{"formula": "C16H10N2OS", "sg": "P-1, no. 2", "xc": "r2SCAN+rVV10", "CBM effective mass [m_e]": 23.00}